Calculated properties

Sn7Ge6Si (R3m) / r²SCAN / a 4.322 Å / c 74.28 Å / crystallographic density D_x 5.367 g/cm^3 / average distance from each atom to its closest neighbor 2.575 Å